Computed values

| compound | space group | theory | computed band gap [eV] |
|---|---|---|---|
| KP<sub>2</sub>HS<sub>6</sub> | No. 15 | HSE06 | 3.24 |
| PbIn<sub>2</sub>PaBr<sub>8</sub> | No. 10 | HSE06 | 2.82 |